Computed values

Calculations on Zr₈Re (R3̄, No. 148) with a learned potential, on a structure that the potential relaxed and DFT didn't yield a MLIP-relaxed volume (no DFT relaxation) of 21.83 Å3/atom, a MLIP formation energy (MLIP-relaxed structure, no DFT relaxation) of -0.054 eV per atom and a machine-learned force field energy above the hull of competing phases (MLFF-optimised geometry, not optimised by DFT) of 19 meV per atom.
Calculations on Nb₄Pb₃Te (P4/nmm, No. 129) with a learned potential, on a structure that the potential relaxed and DFT didn't yield a MLIP-relaxed volume (no DFT relaxation) of 23.50 Å3/atom, a MLIP formation energy (MLIP-relaxed structure, no DFT relaxation) of -0.103 eV per atom and a machine-learned force field energy above the hull of competing phases (MLFF-optimised geometry, not optimised by DFT) of 35 meV per atom.
With a learned potential, on a structure that the potential relaxed and DFT didn't, we obtain for Sc₃Ga₄O₁₀ (R3̄m, No. 166) a MLIP-relaxed volume (no DFT relaxation) of 11.42 Å3/atom, a MLIP formation energy (MLIP-relaxed structure, no DFT relaxation) of -2.865 eV per atom and a machine-learned force field energy above the hull of competing phases (MLFF-optimised geometry, not optimised by DFT) of 115 meV per atom.
Calculations on Sc₃ZrC₃O (Pm3̄m, No. 221) with a learned potential, on a structure that the potential relaxed and DFT didn't yield a MLIP-relaxed volume (no DFT relaxation) of 12.26 Å3/atom, a MLIP formation energy (MLIP-relaxed structure, no DFT relaxation) of -1.458 eV per atom and a machine-learned force field energy above the hull of competing phases (MLFF-optimised geometry, not optimised by DFT) of 35 meV per atom.
With a learned potential, on a structure that the potential relaxed and DFT didn't, we obtain for Sb₄As₂Te₃ (P3̄m1, No. 164) a MLIP-relaxed volume (no DFT relaxation) of 28.02 Å3/atom, a MLIP formation energy (MLIP-relaxed structure, no DFT relaxation) of -0.032 eV per atom and a machine-learned force field energy above the hull of competing phases (MLFF-optimised geometry, not optimised by DFT) of 43 meV per atom.
With a learned potential, on a structure that the potential relaxed and DFT didn't, we obtain for NaAu₂Ge₂ (I4/mmm, No. 139) a MLIP-relaxed volume (no DFT relaxation) of 19.97 Å3/atom, a MLIP formation energy (MLIP-relaxed structure, no DFT relaxation) of -0.069 eV per atom and a machine-learned force field energy above the hull of competing phases (MLFF-optimised geometry, not optimised by DFT) of 87 meV per atom.
With a learned potential, on a structure that the potential relaxed and DFT didn't, we obtain for TlAgCd₂Te₄ (Pmn2₁, No. 31) a MLIP-relaxed volume (no DFT relaxation) of 33.77 Å3/atom, a MLIP formation energy (MLIP-relaxed structure, no DFT relaxation) of -0.310 eV per atom and a machine-learned force field energy above the hull of competing phases (MLFF-optimised geometry, not optimised by DFT) of 29 meV per atom.
Calculations on NiCuAl3 (Cmcm) with a learned potential, on a structure that the potential relaxed and DFT didn't yield a MLIP-relaxed volume (no DFT relaxation) of 14.13 Å3/atom, a MLIP formation energy (MLIP-relaxed structure, no DFT relaxation) of -0.410 eV per atom and a machine-learned force field energy above the hull of competing phases (MLFF-optimised geometry, not optimised by DFT) of 13 meV per atom.
Calculations on Bi7Pt10O24 (P1) with a learned potential, on a structure that the potential relaxed and DFT didn't yield a MLIP-relaxed volume (no DFT relaxation) of 12.85 Å3/atom, a MLIP formation energy (MLIP-relaxed structure, no DFT relaxation) of -0.789 eV per atom and a machine-learned force field energy above the hull of competing phases (MLFF-optimised geometry, not optimised by DFT) of 64 meV per atom.
With a learned potential, on a structure that the potential relaxed and DFT didn't, we obtain for TaNi₂Te (Pmmn, No. 59) a MLIP-relaxed volume (no DFT relaxation) of 17.99 Å3/atom, a MLIP formation energy (MLIP-relaxed structure, no DFT relaxation) of -0.239 eV per atom and a machine-learned force field energy above the hull of competing phases (MLFF-optimised geometry, not optimised by DFT) of 157 meV per atom.
With a learned potential, on a structure that the potential relaxed and DFT didn't, we obtain for HgIn₂O₂IBr₂ (P1̄, No. 2) a MLIP-relaxed volume (no DFT relaxation) of 27.85 Å3/atom, a MLIP formation energy (MLIP-relaxed structure, no DFT relaxation) of -1.171 eV per atom and a machine-learned force field energy above the hull of competing phases (MLFF-optimised geometry, not optimised by DFT) of 39 meV per atom.
Calculations on Ti₂V₂C₃ (Cmmm, No. 65) with a learned potential, on a structure that the potential relaxed and DFT didn't yield a MLIP-relaxed volume (no DFT relaxation) of 10.64 Å3/atom, a MLIP formation energy (MLIP-relaxed structure, no DFT relaxation) of -0.710 eV per atom and a machine-learned force field energy above the hull of competing phases (MLFF-optimised geometry, not optimised by DFT) of 22 meV per atom.